Within MACE-MPA-0 (machine-learned potential), Al2TiBa3O9 (P-3m1, trigonal) is found to have an elastic stiffness constant C44 of 72.11 GPa, an ω_max(Γ) of the simulation cell of 602.9 cm⁻¹, a Poisson's ratio (Hill) of 0.279, a longitudinal sound speed in the polycrystalline material of 6.620 km/s, a polycrystalline shear wave velocity of 3.667 km/s and an elastic-constant Debye temperature T_D of 523.2 K.
ordered Cs0.75Rb0.25ScS2 (R3m, rhombohedral) was studied in DFT (PBEsol), where its elastic stiffness constant C44 equals 24.97 GPa, its ω_max(Γ) of the simulation cell equals 321.1 cm⁻¹, its alloy formation enthalpy from the R3m parent compounds CsScS2 and RbScS2 equals 3.273 meV per atom, its Poisson's ratio (Hill) equals 0.259, its longitudinal sound speed in the polycrystalline material equals 4.785 km/s and its polycrystalline shear wave velocity equals 2.727 km/s.
CuAg3 (R-3m, rhombohedral) was studied in MACE-MPA-0 (machine-learned potential), where its elastic stiffness constant C44 equals 24.10 GPa, its Poisson's ratio (Hill) equals 0.358, its longitudinal sound speed in the polycrystalline material equals 3.634 km/s, its polycrystalline shear wave velocity equals 1.708 km/s and its elastic-constant Debye temperature T_D equals 224.2 K.
Within PET-OMat-S (machine-learned potential), Au4PtSc5 (P4/mmm, tetragonal) is found to have an elastic stiffness constant C44 of 44.87 GPa, a Poisson's ratio (Hill) of 0.382, a longitudinal sound speed in the polycrystalline material of 3.708 km/s, a polycrystalline shear wave velocity of 1.623 km/s and an elastic-constant Debye temperature T_D of 203.0 K.
GaSrN (P4/nmm, tetragonal) was studied in PET-OMAD-S (machine-learned potential), where its elastic stiffness constant C44 equals 31.55 GPa, its Poisson's ratio (Hill) equals 0.262, its longitudinal sound speed in the polycrystalline material equals 4.792 km/s, its polycrystalline shear wave velocity equals 2.720 km/s and its elastic-constant Debye temperature T_D equals 342.8 K.
Within MACE-MPA-0 (machine-learned potential), AlRe8TiZr2 (P3m1, trigonal) is found to have an elastic stiffness constant C44 of 60.30 GPa, an ω_max(Γ) of the simulation cell of 235.6 cm⁻¹, an alloy formation enthalpy from the P3m1 parent compounds Ti3Re8Al and Zr3Re8Al of -1.474 meV per atom, a Poisson's ratio (Hill) of 0.372, a longitudinal sound speed in the polycrystalline material of 5.114 km/s and a polycrystalline shear wave velocity of 2.307 km/s.
Within DFT (PBEsol), HfCoNiGa (F-43m) is found to have an elastic stiffness constant C44 of 78.79 GPa, a largest atomic spin magnetic moment of 0.000 μB, a Poisson's ratio (Hill) of 0.371, a longitudinal sound speed in the polycrystalline material of 4.734 km/s, a polycrystalline shear wave velocity of 2.145 km/s and an elastic-constant Debye temperature T_D of 303.6 K.
V4C3Si (P63/mmc) was studied in GFN1-xTB (tight binding), where its elastic stiffness constant C44 equals 68.88 GPa and its Poisson's ratio (Hill) equals 0.312.